Simulation summary

compound & symmetry & method & magnetic moment [μB per atom] \\
\hline
Rb$_{3}$NaFe$_{12}$O$_{20}$ & F23, #196 & r2SCAN+U & 0.00 \\